compound & space group & system & method & result \\
\hline
MoNZr & P4/nmm, no. 129 & - & r2SCAN, quasi-harmonic to first order & r²SCAN orientation-averaged coefficient of linear thermal expansion at 300 K 5.9 ppm/°C; mean linear CTE (300–1000 K, r2SCAN) 6.7 ppm/°C; average Grüneisen parameter at 300 K (r2SCAN) 1.72; r2SCAN thermal pressure coefficient at 300 K 4.44 MPa/K \\
FeLi4O12SbW2 & P1, no. 1 & - & r2SCAN+U & compression modulus 146 GPa \\
K3O7Si2Y & P63/mmc, no. 194 & - & hybrid DFT (HSE06) & computed direct band gap 5.18 eV \\
A15 Nb3Os & Pm-3n, no. 223 & (111) slab & DFT-PBEsol & workfunction 3.85 eV \\
PtO & P42/mmc & interstitial He & DFT (r2SCAN) & difference in total cell magnetic moment (with minus without one interstitial He atom) 0.00 μB \\
NaPt2Zn4 & P42/mnm, no. 136 & (110) slab & DFT (r2SCAN) & surface energy 0.94 J m-2 \\
Ag2CdGeS4 & Pna21, no. 33 & substitutional aluminum on the germanium site (Al_Ge) & r2SCAN, against HSE06's band edges & depth of the donor charge transition level from the CBM 1.81 eV; energy of the defect's acceptor level (E_VBM = 0) 0.20 eV; energy separation between the deepest defect level and the nearest band edge 0.20 eV \\
MgSTe2Zn2 & Imm2, no. 44 & - & r2SCAN+rVV10 & compression modulus 54 GPa \\
Zr4CoCu & P4/mcc & (100) surface & the study of adsorption in HSE06 (starting from r2SCAN's structures) & energy of hydrogen adsorption with the Heyd–Scuseria–Ernzerhof (HSE06) functional -1.10 eV; OH adsorption energy (HSE06) -2.142 eV; HSE06-calculated ΔE_H* − ΔE_OH* 1.04 eV \\
Al2Au2Nd & P4/nmm, no. 129 & (103) slab & DFT (r2SCAN) & workfunction 4.02 eV \\
Pd2Te & Pnma, no. 62 & - & r2SCAN+rVV10 & heat of formation -0.32 eV atom⁻¹ \\
O8Si2V3 & P21/c, no. 14 & (10-2) slab & r2SCAN+rVV10 & workfunction 4.57 eV \\
BN3Zr4 & C2/m, no. 12 & no spin & DFT (r2SCAN) & volume per atom 12.7 Å³/atom \\
C5Y4 & Pbam, no. 55 & (110) slab & DFT (r2SCAN) & r2SCAN-calculated energy of nondissociative adsorption of H2 -0.24 eV \\
Hf3C2O & C2/m & (310) surface & DFT (r2SCAN) & workfunction 2.53 eV \\
ferroelectric Bi2O9SrTa2 & - & - & the study of doping limits (r2SCAN, against HSE06's band edges) & n-type doping limit below the conduction band minimum 0.64 eV; Fermi-level limit for hole doping, measured upward from the top of the valence band 1.39 eV \\